Simulation summary

1. Si(100)-(2×1), with one H on each dimer atom, etch step (*Si)2SiF2 + HF(g) → (*Si)SiF3 + *SiH (HF breaking the Si-Si back bond; once the site has reacted with 1 HF), 1.18 nm² cell: transition-state theory on ωB97M-V//r2SCAN+rVV10 with a CCSD(T) cluster correction (remark: r2SCAN+rVV10 missed its lab check on barriers) log10 of the reaction rate per free site (s⁻¹) from the gas at 1 Torr and 25 °C -22.7, log10 of the reaction rate per free site (s⁻¹) from the gas at 1 Torr and 250 °C -11.7, log10 of the reaction rate per free site (s⁻¹) from the gas at 1 Torr and 600 °C -5.8, log10 of the rate constant (s⁻¹) from the adsorbed state at 25 °C -17.2, log10 of the rate constant (s⁻¹) from the adsorbed state at 250 °C -4.7